Simulation summary

trigonal SrNi2F6 (P-31m), substitutional iron on the nickel site (Fe_{Ni}), 1-in-6 replacement
functional: DFT (r2SCAN)
unit-cell parameter a: 5.275 Å
c: 5.212 Å
average nearest-neighbor distance at the 6-coordinate dopant site: 2.063 Å
volume change per atom: 0.999 %

tetragonal ZrTiGe2Te2 (P4mm), substitutional scandium on the zirconium site (Sc_{Zr}), 1-in-4 replacement
functional: DFT (PBEsol)
unit-cell parameter a: 3.794 Å
c: 8.308 Å
average nearest-neighbor distance at the 9-coordinate dopant site: 2.917 Å
volume change per atom: -0.018 %

thortveitite-type In2Ge2O7, substitutional carbon on the oxygen site (C_{O}) (site 2 of 3), dopant: C, 14.3%
functional: hybrid DFT (HSE06)
unit-cell parameter a: 6.926 Å
b lattice parameter: 9.481 Å
c: 4.727 Å
average distance from the dopant site to its nearest neighbor: 1.517 Å
volume change per atom: 6.993 %

hexagonal Cd3S2Se (P6_3mc)
functional: DFT (r2SCAN)
unit-cell parameter a: 4.228 Å
c: 20.66 Å